Computed values

Within LDA, monoclinic Ni₅Pd₂ (C2/m, no. 12) (spin-polarized, FM) is found to have a calculated band gap of 0.00 eV.
monoclinic AlGa₂Sb₃ (Cm, no. 8) was studied in PBE0@PBE, where its calculated band gap equals 1.20 eV.